DFT results

Within DFT-r2SCAN, a Cd_Mg center (next to 4 Au, 4 Ir and 6 Mg) in tetragonal Mg3IrAu2 (space group P4/mmm) (1 out of 12) is found to have a density of states within about 0.4 eV of the Fermi level of 0.280 states/eV per atom. tetragonal Ti5PdSb2 (space group I4/mcm) was studied in SG4, where its density of states within about 0.4 eV of the Fermi level equals 1.231 states/eV per atom. Sc3C2 (space group R-3c) was studied in r2SCAN+SOC, where its density of states within about 0.4 eV of the Fermi level equals 0.630 states/eV per atom. Sc substituting for Ti in MoSi2-type Ti2Pd (space group I4/mmm) (1 in 18) was studied in DFT-r2SCAN, where its density of states within about 0.4 eV of the Fermi level equals 0.705 states/eV per atom.